Simulation summary

Crystal & Symmetry & System & Functional & Remark & Result \\
\hline
V_O near the interface of SiO$_2$ and Si$_3$N$_4$, with SiO$_2$ on top & - & 0.4 Å into the amorphous SiO2 from interface 1, at a site bonded to 2 Si & HSE06 & one site in one model & integrated spin density in charge state +1 1 Bohr magnetons; minimum Si–Si distance across the vacancy (q = +1) 2.80 angstrom; largest atomic Hirshfeld spin population, on Si, charge state +1 0.32 Bohr magnetons \\
H_ad–Nb_Mo complex, free-standing 2H-phase MoS$_2$ single layer & - & - & r²SCAN+rVV10 & - & favored charge state with the Fermi energy at the gap centre 0.00 e \\
gas-phase dissociative electron attachment e⁻ + As(OEt)2 → As(OEt) + OEt⁻ & - & - & PBE0-D3(BJ)//ωB97X-D3(BJ) & not checked against measurements & reaction threshold energy from thermochemistry at 0 K 1.39 eV \\
an O vacancy holding one H in amorphous InGaZnO4 of low density (4.75 g/cm³) & - & Fermi level at the conduction band minimum, against ½O2 and ½H2 & HISS & a learned potential made the glass; not checked against measurements; some of its traps are shallow in r2SCAN, and may ionise in a larger cell & standard deviation of the formation energy over sites, charge state -1 0.55 eV \\
fluorinated β-Ga$_2$O$_3$(010) with 11.6 F/nm² & - & reaction Ga(OCH3)2* + F* + CH3OH(g) → Ga(OCH3)3* + HF(g) at a top Ga atom (originally bonded to 3 F and 2 O), 1.37 nm² cell & ωB97M-V//r²SCAN+rVV10 & not checked against measurements; a state may be metastable; the surface is metastable, as it has a lower form & ligand-uptake reaction energy 0.05 eV \\
(N, F) co-doped CaTiO$_3$ perovskite (1 N and 1 F on O sites per 8 f.u.) & - & lowest arrangement found, stress-free, space group P1 & HSE06 on r²SCAN+rVV10 geometries & not checked against measurements & calculated band-gap energy 3.6 eV \\
amorphous InGaZnO_x (In/Ga/Zn molar ratio 2/1/2) & - & 28 In atoms, defect-free, quenched sample 1 & LAK on r²SCAN geometries & such values missed their lab check, which had only other elements; a learned potential made the glass & average magnitude of the ¹¹⁵In quadrupole coupling constant C_Q over all In atoms 206 MHz; mean absolute ¹¹⁵In C_Q of the 16 InO5 sites 209 MHz; mean absolute ¹¹⁵In C_Q of the 9 InO6 sites 201 MHz \\
fully oxygen-covered TiN(111), with the O adatoms extending the N sublattice and a third of them carrying H & - & reacted O3 (split into O (on Ti) and O2 (on Ti)), coverage 1.08 per nm² & r²SCAN on r²SCAN+rVV10 geometries & an idealized termination; other products may be lower & work function with the adsorbate present 4.66 eV \\
clean (100) surface of MgO & - & reaction Mg* + HCOOH(g) → Mg(HCOO)* + H* (on O) at a top Mg atom (originally bonded to 5 O), 1.41 nm² cell & HSE06-D3(BJ)//r²SCAN+rVV10 & not checked against measurements & ligand-uptake reaction energy -1.66 eV \\
Pca2₁ Hf$_{0.5}$Zr$_{0.5}$O$_2$ with 6.25% Sc on cation sites, compensated by vacancies on 1.56% of O sites & - & clamped to the polar phase's (111) plane at -2% biaxial strain, in its own lowest orientation, one quasi-random Hf15Zr15Sc2O63 cell & r2SCAN & not checked against measurements & energy above the polar Pca2_1 film -1.1 meV per formula unit \\
AlN(0001) with 3/4 ML NH$_2$ and 1/4 ML NH$_3$ on the top-layer Al atoms & - & reaction N-H* + MoOCl4 → N-MoOCl3* + HCl, 1.00 nm² cell, gas at 10 Pa & transition-state theory on r²SCAN+rVV10 & not checked against measurements; other bonds change too; the adsorbed by-product has given its proton to another atom; the polar slab has an unscreened field & activation energy from the local Arrhenius slope for gaseous product desorption at 250 °C 0.40 eV; log10 A (s⁻¹) for desorption of the gaseous product at 250 °C 16.4; log10[k$_{des}$(product) (s⁻¹)] at 250 °C 12.6 \\
amorphous SiO$_2$ with a methylated surface, used as a model of SiOCH, having 2.8 Si-CH$_3$ and 1.4 OH per square nanometer & - & reaction O-H* + SiH3Cl → O-SiH2Cl* + H2, 1.45 nm² cell & HSE06-D3(BJ)//r²SCAN+rVV10 & not checked against measurements; one patch of a glass that a learned potential made; the slab may have a lower form & reaction energy to the adsorbed products, relative to the separated reactants -1.28 eV; reaction energy to the fully separated products, referenced to the separated reactants -1.17 eV; E$_{des}$ of the gaseous product 0.11 eV \\
gaseous AlH3(OH2) & - & name: aquatrihydridoaluminium & CCSD(T)//ωB97X-D3(BJ) & not checked against measurements; the ion is at best metastable; a dipole-bound anion wouldn't show in this basis & adiabatic electron affinity EA_ad (anion fragments into a weakly bound complex) 0.00 eV \\
gaseous ZrF4(SMe2) & - & name: (dimethyl sulfide)tetrafluorozirconium & B2GP-PLYP-D3(BJ)//ωB97X-D3(BJ) & not checked against measurements & first vertical ionization energy 10.19 eV; adiabatic ionization energy (cation is a weakly bound complex of fragments) 9.03 eV; adiabatic electron affinity EA_ad (anion fragments into a weakly bound complex) 0.67 eV; vertical electron detachment energy of the weakly bound anionic fragment complex 4.20 eV \\
gas-phase dissociative electron attachment e⁻ + BMe3(NCMe) → BMe2(NCMe)⁻ + CH3 & - & NCMe: acetonitrile & PBE0-D3(BJ)//ωB97X-D3(BJ) & not checked against measurements & reaction threshold energy from thermochemistry at 0 K 1.76 eV \\
amorphous In-Ga-Zn oxide (In:Ga:Zn = 4:2:3) & - & O atom (bonded to 3 In and 1 Zn; 3.08 Å from the defect) at an O vacancy (charge 0; the missing O was bonded to 4 In; nearest metals In at 2.2 Å, In at 2.2 Å, In at 2.4 Å, In at 2.4 Å and In at 3.1 Å) & r2SCAN & such values missed their lab check; a learned potential made the glass; the sign means little, as η is near 1 & electric quadrupole coupling constant C_Q of the O-17 nucleus -1.85 MHz; asymmetry η$_Q$ of the quadrupole coupling tensor 0.96 \\
amorphous HfO2 with 6.7 OH per nm² & - & reaction PH3 → PH2* + H* (with the H going to the surface's O), 1.19 nm² cell & r²SCAN+rVV10 & one patch of a glass that a learned potential made; other bonds change too & q$_{Bader}$ of the reacting Hf atom at the transition state 2.66 e; q$_{Bader}$ of the reacting O atom at the transition state -1.27 e; q$_{Bader}$ of the reacting P atom at the transition state 0.64 e; q$_{Bader}$ of the reacting H atom at the transition state 0.41 e \\
Si(100)-(2×1) passivated with one Br per dimer atom (two per dimer) & - & etch step (*Si)2(*SiBr)SiBr + Br2(g) → (*Si)2SiBr2 + *SiBr2 (Br2 breaking the Si-Si dimer bond), 1.18 nm² cell & HSE06-D3(BJ)//r²SCAN+rVV10 & r2SCAN+rVV10 missed its lab check on barriers; a lower path may exist & activation barrier relative to the adsorbed state 1.01 eV; saddle-point energy relative to the separated reactants 0.73 eV; overall barrier (largest rise from any state to a later one) 1.01 eV \\
gaseous CHF2Br⁻ & - & doublet, in loosely held pieces, anion of: bromodifluoromethane & ωB97X-D3(BJ) & - & zero-point energy 0.532 eV; harmonic wavenumber of the lowest-frequency vibration 66 cm⁻¹; maximum harmonic vibrational wavenumber 2987 cm⁻¹ \\
the reaction SiHCH3* → CH3* + SiH* on Si-terminated NiSi2(111) & - & - & harmonic transition-state theory on optB88-vdW//rev-vdW-DF2 & the same calculation in rev-vdW-DF2 missed its lab check on barriers & 200 °C forward rate constant, log10(k/s⁻¹) -1.3; 300 °C forward rate constant, log10(k/s⁻¹) 1.1; 400 °C forward rate constant, log10(k/s⁻¹) 2.8; log10 of the backward rate constant in site⁻¹ s⁻¹ at 300 °C and unit coverages -1.1 \\
amorphous In-Ga oxide (In:Ga = 3:1) & - & Ga atom (bonded to 4 O; 3.51 Å from the defect) at an O vacancy holding two H (charge +2; as one H on metal and a hydroxyl; the missing O was bonded to 1 In and 2 Ga; nearest metals In at 1.8 Å, Ga at 1.8 Å, Ga at 2.7 Å, Ga at 2.9 Å and Ga at 3.5 Å) & r2SCAN & not checked against measurements; a learned potential made the glass; without the cell's charged background, about 0.2 eV higher per unit of positive charge; with the core hole its sign may differ & initial-state Ga 1s core-level binding energy shift relative to the Ga average in the defect-free film 0.19 eV; defect-induced initial-state shift in the Ga 1s binding energy of the same atom 0.11 eV \\
NH$_3$-assisted hydrolysis of the Si–F bond in Si(OH)$_3$-F in aqueous solution & - & 3 further explicit waters, etchant at 1 mol/L, associative path & ωB97M-V/SMD//B3LYP-D4 & this method missed its lab check & Δ‡G at 25 °C (greatest increase from the reactants or any preceding local minimum) 36.5 kJ/mol; log10 of the pseudo-first-order Eyring rate constant per bond in s⁻¹ at 25 °C and 1 mol/L etchant 6.4; log_10 of the second-order transition-state theory rate constant per bond in M⁻¹ s⁻¹ (25 °C, dilute limit) 6.4 \\
Cu substituting for Al at the coincidence interface of Al3Sc(111) with O-terminated α-quartz SiO2(0001) & - & one solute atom per 0.87 nm², matched at 3:4 surface cells, rotated by 30°, SiO2 strained by 1.7% and 1.7% & PBEsol & the same calculation in r2SCAN missed its lab check; an idealized interface, with no sites tried inside the SiO2; the partner has distorted; a lower structure may exist; the conductor would break within itself first; the fracture surfaces are metastable; the bare oxygen-rich face may have a lower form & Rice-Wang strengthening energy per solute atom (positive = strengthening, negative = embrittling), solute remaining on the Al$_3$Sc surface 0.73 eV \\
L12 MgAg$_3$ & - & r2SCAN structure & LAK & - & G/A (ballistic) across (001) 0.829 ×10¹⁵ S/m²; G/A (ballistic) across (110) 0.896 ×10¹⁵ S/m²; G/A (ballistic) across (111) 0.875 ×10¹⁵ S/m² \\
cassiterite (SnO$_2$) & - & Co$_\text{Sn}$ center & DD-RSH-CAM & less sure for a partly filled d or f shell; the host's gap may be too wide; this method missed its lab check & charge-state transition level (0/+) referenced to the VBM 1.55 eV; charge-state transition level (0/+) under the CBM 2.59 eV; charge-state transition level (-/0) referenced to the VBM 2.02 eV; charge-state transition level (-/0) under the CBM 2.13 eV; charge-state transition level (2-/-) referenced to the VBM 3.70 eV; charge-state transition level (2-/-) under the CBM 0.44 eV \\
the reaction Ta(CH3)3Cl* + AlH3Cl* → TaH(CH3)3Cl* + AlH2Cl* on Al-terminated Al3Ta(110) & - & - & rev-vdW-DF2 & this method missed its lab check & ΔE‡ from the separately adsorbed reactants 0.60 eV \\
zinc blende AlP & F$\bar{4}$3m & Y$_\text{Al}$ center, neutral, 1e20 defects/cm³ & HSE06 (partly with r²SCAN force constants) + T-matrix and Boltzmann transport & the same calculation in r2SCAN missed its lab check; from a small supercell, whose images affect the defect strongly & mean rate of pure mass-difference scattering of phonons by defects at 1 THz 0.21 ns⁻¹; mean rate of pure mass-difference scattering of phonons by defects at 1.5 THz 1.4 ns⁻¹; mean rate of pure mass-difference scattering of phonons by defects at 2 THz 7.7 ns⁻¹; mean rate of pure mass-difference scattering of phonons by defects at 3 THz 160 ns⁻¹; mean rate of pure mass-difference scattering of phonons by defects at 4 THz 72 ns⁻¹; mean rate of pure mass-difference scattering of phonons by defects at 6 THz 46 ns⁻¹ \\
hydroxylated w-ZnO(0001) with 5.6 bridging OH nm⁻² & - & reaction O-H* + Hf(NMe2)4 → O-Hf(NMe2)3* + HNMe2 (Hf(NMe2)4 = tetrakis(dimethylamido)hafnium), 1.08 nm² cell & r²SCAN+rVV10 & crowded by its periodic images; the polar slab has an unscreened field & H–N separation at the saddle point for the bond that forms 2.20 angstrom; Hf–O separation at the saddle point for the bond that forms 2.16 angstrom; O–H separation at the saddle point for the bond that breaks 0.97 angstrom; Hf–N separation at the saddle point for the bond that breaks 3.27 angstrom; TS imaginary frequency (lower bound) 110 cm⁻¹; ZPE correction to the transition-state energy, relative to the separated reactants 0.12 eV \\
planar-constrained layered hexagonal phase of GaN with 2.08% of the cations replaced by Mg and 2.08% of the anions by O & - & stress-free, one quasi-random Ga47MgN47O cell & r²SCAN+rVV10 & - & average effective coordination number of O 3.1; mean bond distance of O to its bonded neighbours 1.925 angstrom \\
amorphous InGaZnO_x (In/Ga/Zn molar ratio 1/1/4) & - & O atom (of a hydroxyl; neighbours Zn at 2.02 Å (which has 4 O), Zn at 2.14 Å (3 O), In at 2.16 Å (5 O); H at 0.984 Å; 0.98 Å from the defect) at interstitial H (charge -1; as a hydroxyl; nearest metals Ga at 2.5 Å, Zn at 2.6 Å, Zn at 2.6 Å, In at 2.6 Å and Zn at 2.7 Å) & LAK ΔSCF on r²SCAN geometries & a learned potential made the glass; it may ionize in a larger cell; metals trap two of the electrons, and in HSE06 such forms are almost never as stable as charge +1; without the cell's charged background, about 0.2 eV higher per unit of positive charge & ΔBE(O 1s) relative to the O mean in the defect-free film 1.28 eV \\
Σ3 (22$\bar{1}$)/(001)[1$\bar{1}$0] ATGB of CsCl-type RuAl & - & - & RPBE & not checked against measurements & W$_{sep}$ 3.08 J m-2 \\
gas-phase reaction Cu(acac)2 + H2 → CuH(acac) + Hacac & - & acac: acetylacetonato & transition-state theory on r²SCAN-D4//PBE0-D3(BJ) & not checked against measurements; the saddle lies below the separated products; oxidative addition wasn't searched & log10 of the rate per molecule in s⁻¹ at a co-reactant partial pressure of 100 Pa and 200 °C -8.2; log10 of the rate per molecule in s⁻¹ at a co-reactant partial pressure of 100 Pa and 300 °C -6.0; log10 of the rate per molecule in s⁻¹ at a co-reactant partial pressure of 100 Pa and 400 °C -4.4 \\